Crystal	System	Method	Remark	Change in initial-state Si 2p binding energy caused by the defect at one atom 6.4 Å from its centre [eV]
SiO2 on Si(001) (model 3)	regular Si-Si bond with added H (charge -1; 0.5 Å into the Si from the interface; nearest its centre are Si at 0.7 Å, O at 1.2 Å and O at 1.9 Å) in a stack	PBEsol on HSE06 geometries	atoms' shifts narrowly missed their lab check; one small model of the interface; the passivant doesn't stay bonded at the defect; the named bond stays whole, and another breaks	-0.53